First-principles data

Al2Se2Te (space group Immm)
functional: PET-OMAD-S (machine-learned potential)
Voigt–Reuss–Hill shear modulus: 26.92 GPa
Hill-averaged Young's modulus: 67.88 GPa
isotropic Poisson ratio (VRH): 0.261
polycrystalline longitudinal sound velocity: 4.170 km/s
polycrystalline shear wave velocity: 2.373 km/s
Debye temperature from elastic constants: 273.9 K

CsMgAgS2 (space group Cmme)
functional: AM05
Voigt–Reuss–Hill shear modulus: 10.11 GPa
Hill-averaged Young's modulus: 26.23 GPa
isotropic Poisson ratio (VRH): 0.297
polycrystalline longitudinal sound velocity: 2.956 km/s
polycrystalline shear wave velocity: 1.589 km/s

CaPd2Al (space group Pmmn)
functional: PET-OMat-S (machine-learned potential)
Voigt–Reuss–Hill shear modulus: 19.09 GPa
Hill-averaged Young's modulus: 50.81 GPa
isotropic Poisson ratio (VRH): 0.331
polycrystalline longitudinal sound velocity: 3.650 km/s
polycrystalline shear wave velocity: 1.835 km/s
Debye temperature from elastic constants: 223.9 K

Sc2PbHfO6 (space group R3)
functional: SevenNet-0 (machine-learned potential)
Voigt–Reuss–Hill shear modulus: 55.53 GPa
Hill-averaged Young's modulus: 146.7 GPa
elastic constant C11: 244.0 GPa
elastic constant C12: 123.5 GPa
elastic constant C13: 85.55 GPa
elastic constant C33: 180.5 GPa

Al4P3As (space group P-4m2)
functional: MACE-MPA-0 (machine-learned potential)
Voigt–Reuss–Hill shear modulus: 42.75 GPa
Hill-averaged Young's modulus: 111.4 GPa
elastic constant C11: 161.4 GPa
elastic constant C12: 44.15 GPa
elastic constant C13: 77.00 GPa
elastic constant C33: 129.1 GPa

Ra2LaAsO6 (space group Fm-3m)
functional: PET-MAD-S 1.6 (machine-learned potential)
Voigt–Reuss–Hill shear modulus: 62.03 GPa
Hill-averaged Young's modulus: 160.0 GPa
isotropic Poisson ratio (VRH): 0.289
polycrystalline longitudinal sound velocity: 5.046 km/s
polycrystalline shear wave velocity: 2.747 km/s
Debye temperature from elastic constants: 366.8 K

AgCuAl6 (space group Fm-3m)
functional: PET-OMAD-S (machine-learned potential)
Voigt–Reuss–Hill shear modulus: 35.02 GPa
Hill-averaged Young's modulus: 93.70 GPa
elastic constant C11: 147.2 GPa
elastic constant C12: 70.81 GPa
elastic constant C44: 33.06 GPa
isotropic Poisson ratio (VRH): 0.338

InSbS2 (space group P4/mmm)
functional: MACE-MPA-0 (machine-learned potential)
Voigt–Reuss–Hill shear modulus: 11.93 GPa
Hill-averaged Young's modulus: 33.44 GPa
elastic constant C11: 73.42 GPa
elastic constant C12: 68.28 GPa
elastic constant C13: 27.69 GPa
elastic constant C33: 115.6 GPa

Al2Sn4O11 (space group P-1)
functional: r²SCAN+D3(BJ)
Voigt–Reuss–Hill shear modulus: 70.89 GPa
Hill-averaged Young's modulus: 184.8 GPa
max. Γ phonon freq. (computed cell): 1026 cm⁻¹
isotropic Poisson ratio (VRH): 0.303

Ag2Si (space group Immm)
functional: PET-OMAD-S (machine-learned potential)
Voigt–Reuss–Hill shear modulus: 15.52 GPa
Hill-averaged Young's modulus: 44.48 GPa
isotropic Poisson ratio (VRH): 0.433
polycrystalline longitudinal sound velocity: 3.951 km/s
polycrystalline shear wave velocity: 1.354 km/s
Debye temperature from elastic constants: 182.1 K

Ni3Zn3Ga (space group R-3m)
functional: PET-OMat-S (machine-learned potential)
Voigt–Reuss–Hill shear modulus: 37.13 GPa
Hill-averaged Young's modulus: 101.4 GPa
elastic constant C11: 217.4 GPa
elastic constant C12: 97.45 GPa
elastic constant C13: 67.37 GPa
elastic constant C33: 231.6 GPa

Ag8BC3 (space group Pm-3m)
functional: PET-OMAD-S (machine-learned potential)
Voigt–Reuss–Hill shear modulus: 35.68 GPa
Hill-averaged Young's modulus: 98.45 GPa
max. Γ phonon freq. (computed cell): 339.5 cm⁻¹
isotropic Poisson ratio (VRH): 0.380
polycrystalline longitudinal sound velocity: 4.522 km/s
polycrystalline shear wave velocity: 1.992 km/s

ordered Al0.5In0.5Sc (space group P4/mmm)
functional: PET-OMat-S (machine-learned potential)
Voigt–Reuss–Hill shear modulus: 31.35 GPa
Hill-averaged Young's modulus: 81.44 GPa
elastic constant C11: 117.3 GPa
elastic constant C12: 16.79 GPa
elastic constant C13: 65.34 GPa
elastic constant C33: 81.73 GPa

HgCd3Se2Te2 (space group Cmm2)
functional: PET-OMAD-S (machine-learned potential)
Voigt–Reuss–Hill shear modulus: 13.12 GPa
Hill-averaged Young's modulus: 35.85 GPa
isotropic Poisson ratio (VRH): 0.366
polycrystalline longitudinal sound velocity: 3.138 km/s
polycrystalline shear wave velocity: 1.441 km/s
Debye temperature from elastic constants: 153.5 K

Cd5MgSe3Te3 (space group P3m1)
functional: PET-MAD-S 1.6+D3(BJ) (machine-learned potential)
Voigt–Reuss–Hill shear modulus: 9.19 GPa
Hill-averaged Young's modulus: 25.73 GPa
elastic constant C11: 58.93 GPa
elastic constant C12: 35.59 GPa
elastic constant C13: 31.36 GPa
elastic constant C33: 71.60 GPa

SrHfP2O8 (space group P-3)
functional: SevenNet-l3i5 (machine-learned potential)
Voigt–Reuss–Hill shear modulus: 33.96 GPa
Hill-averaged Young's modulus: 87.76 GPa
elastic constant C11: 153.2 GPa
elastic constant C12: 94.56 GPa
elastic constant C13: 29.19 GPa
elastic constant C33: 82.76 GPa

Ga4AlBAs6 (space group P3m1)
functional: PET-MAD-S 1.6 (machine-learned potential)
Voigt–Reuss–Hill shear modulus: 45.58 GPa
Hill-averaged Young's modulus: 112.8 GPa
elastic constant C11: 134.2 GPa
elastic constant C12: 41.01 GPa
elastic constant C13: 33.67 GPa
elastic constant C33: 159.2 GPa

BeCd4Se5 (space group I-4)
functional: MACE-MPA-0 (machine-learned potential)
Voigt–Reuss–Hill shear modulus: 16.88 GPa
Hill-averaged Young's modulus: 45.07 GPa
elastic constant C11: 63.31 GPa
elastic constant C12: 33.10 GPa
elastic constant C13: 38.75 GPa
elastic constant C33: 60.80 GPa

La2LuO3 (space group P-3m1)
functional: MACE-MPA-0 (machine-learned potential)
Voigt–Reuss–Hill shear modulus: 59.58 GPa
Hill-averaged Young's modulus: 154.7 GPa
elastic constant C11: 236.4 GPa
elastic constant C12: 101.8 GPa
elastic constant C13: 91.32 GPa
elastic constant C33: 146.9 GPa

NbVC (space group I-42d)
functional: PET-MAD-S 1.6 (machine-learned potential)
Voigt–Reuss–Hill shear modulus: 100.3 GPa
Hill-averaged Young's modulus: 265.0 GPa
elastic constant C11: 465.4 GPa
elastic constant C12: 84.19 GPa
elastic constant C13: 175.1 GPa
elastic constant C33: 421.0 GPa

SnZrICl5 (space group P1)
functional: PET-OMAD-S (machine-learned potential)
Voigt–Reuss–Hill shear modulus: 7.36 GPa
Hill-averaged Young's modulus: 18.28 GPa
max. Γ phonon freq. (computed cell): 322.5 cm⁻¹
ΔH_mix relative to SnZrCl6 (R-3) and SnZrI6 (R-3): 3.057 meV per atom
isotropic Poisson ratio (VRH): 0.242
polycrystalline longitudinal sound velocity: 2.465 km/s

ilmenite CdSnO3 (space group R-3)
functional: DFT-r2SCAN
Voigt–Reuss–Hill shear modulus: 49.94 GPa
Hill-averaged Young's modulus: 135.1 GPa
elastic constant C11: 274.4 GPa
elastic constant C12: 143.8 GPa
elastic constant C13: 99.21 GPa
elastic constant C33: 185.0 GPa

Hf2TaCN (space group R3m)
functional: PET-MAD-S 1.6 (machine-learned potential)
Voigt–Reuss–Hill shear modulus: 115.3 GPa
Hill-averaged Young's modulus: 289.4 GPa
elastic constant C11: 366.7 GPa
elastic constant C12: 101.8 GPa
elastic constant C13: 116.5 GPa
elastic constant C33: 368.3 GPa

La5In (space group P4/mmm)
functional: SevenNet-0 (machine-learned potential)
remark: doubtful: it relaxed to a cell whose proportions differ from the given one's by over 8%
Voigt–Reuss–Hill shear modulus: 3.36 GPa
Hill-averaged Young's modulus: 9.72 GPa
elastic constant C11: 35.83 GPa
elastic constant C12: 31.47 GPa
elastic constant C13: 30.30 GPa
elastic constant C33: 30.90 GPa